Calculated properties

Mo2 S5 Te3 Ti2 (P3m1), uniaxially strained by +0.75% along [1-100] / r2SCAN+D3(BJ) / lowest optical phonon at the zone centre (negative if imaginary): 16.10 cm⁻¹
Be2SSe (P-4m2), +1% biaxial strain in the (100) plane / PBEsol / volume: 15.8 Å³/atom
ordered K1.5Na0.5S (P-4m2) / HSE06+BSE / binding energy of the lowest direct exciton: 0.684 eV / energy of the lowest bright exciton: 2.653 eV / refractive index at 589 nm with excitons: 2.253
Cs1 Nd1 S2 (P63/mmc), +3% equibiaxial strain in (0001) / WC / magnetic moment: 0.75 μB/atom
Au1 Ba2 Ca1 (P4/mmm), same cell size and shape as Ba2SrAu / r2SCAN / mean distance to the nearest neighbour: 3.626 Å / mean distance from the Ca site to its 12 nearest neighbours: 4.398 Å
Ta10MoW (C2/m) / HSEsol+SOC / volume: 17.3 Å³/atom
Ca2 Cu2 Ge1 Si1 (P-6m2) / PET-OMAD-S (machine-learned potential) / bulk modulus: 61 GPa
Ge2Sn3 (R3m), +3% biaxial strain in the (0001) plane / HSE06 / energy relative to the unstrained cell: 18.63 meV/atom / mean in-plane stress, positive in tension: 3.106 GPa
HfInZn (P4/nmm) / r2SCAN / density of states within about 0.2 eV of the Fermi level: 0.499 states/eV per atom / Drude plasma energy (mean over directions): 4.455 eV / Drude plasma energy (in the basal plane): 4.764 eV / Drude plasma energy (along c): 3.763 eV / resistivity times mean free path, ρλ (mean over directions): 15.68 10⁻¹⁶ Ω m² / resistivity times mean free path, ρλ (in the basal plane): 14.06 10⁻¹⁶ Ω m²
ordered ZnS0.5Se0.5 (R3m) / MACE-MPA-0+D3(BJ) (machine-learned potential) / volume: 21.1 Å³/atom
Ru3Cu2Al5 (P2/m) / PBEsol / shear modulus (Hill average): 104.2 GPa / Young's modulus (Hill average): 262.4 GPa / Poisson's ratio (Hill average): 0.259 / longitudinal speed of sound in a polycrystal: 6.675 km/s / transverse speed of sound in a polycrystal: 3.808 km/s / elastic Debye temperature: 535.1 K
F6 Sr1 Ti1 (R-3m), -2.25% equibiaxial strain in (0001) / r2SCAN / strain normal to the (0001) plane: 1.248 %
Bi2 Na1 O6 Y1 (R3), same cell size and shape as NaScBi2O6 / BLYP / theoretical band gap: 0.82 eV
Gd3ZrO (P-4m2) / LDA+U / magnetic moment: 0.00 μB/atom
Ba1 Ge2 Pd1 Si1 (I4mm), +3% equibiaxial strain in (100) / r2SCAN / lowest optical phonon at the zone centre (negative if imaginary): 90.96 cm⁻¹
Br2 Cl6 I3 Sb1 (P-1), under an applied pressure of 1.5 GPa / DD-RSH-CAM / theoretical smallest direct gap: 2.697 eV